DFT results

When CeCuOS [P4/nmm] is calculated with DFT (PBEsol), the lowest optical phonon frequency at Γ (imaginary shown as negative) is 72.34 cm^-1. We ran DFT (PBEsol) on HfSiO$_4$ [P4/nbm] and found that its lowest optical phonon frequency at Γ (imaginary shown as negative) is 124.9 cm^-1, its mean electronic dielectric constant ε$_∞$ is 4.491, its direction-averaged n(0) is 2.119 and its birefringence Δn (n$_e$ − n$_o$) is -0.065. Experimentally, HfSiO4 (phase not stated) has an electronic permittivity of 3.8. When Nb2Cu [I4/mcm] is calculated with DFT (PBEsol), the lowest optical phonon frequency at Γ (imaginary shown as negative) is 101.5 cm^-1. We ran HSE06+D3 on LiYCl$_4$ [C2/m] and found that its lowest optical phonon frequency at Γ (imaginary shown as negative) is 69.98 cm^-1. When WNiCu2 [P4mm] is calculated with MACE-MPA-0 (machine-learned potential), the lowest optical phonon frequency at Γ (imaginary shown as negative) is 99.84 cm^-1. We ran r²SCAN+D3(BJ) on uzonite (As$_4$S$_5$) (at 2 GPa) and found that its lowest optical phonon frequency at Γ (imaginary shown as negative) is 37.72 cm^-1. We ran DFT (PBEsol) on KAuGe$_2$ [P4/mmm] and found that its lowest optical phonon frequency at Γ (imaginary shown as negative) is -70.01 cm^-1. We ran r2SCAN meta-GGA on MgSiO$_3$ post-perovskite [Cmcm] (-1% uniaxial strain along [010]) and found that its lowest optical phonon frequency at Γ (imaginary shown as negative) is 213.6 cm^-1, its average κ$_L$ at 300 K is 17.63 W m⁻¹ K⁻¹ and its directionally averaged lattice thermal conductivity at 300 K without isotope scattering is 17.96 W m⁻¹ K⁻¹. When unstrained MgSiO3 (enstatite, Pbca) is measured, the thermal conductivity is 4.34 W/(m K) (293 K).